GaLiTiZn in Pmmm
functional: PBEsol
formation enthalpy: -0.31 eV per atom

Co2Si4VWZr2 in C222
functional: SevenNet-0 (machine-learned potential)
formation enthalpy: -0.63 eV per atom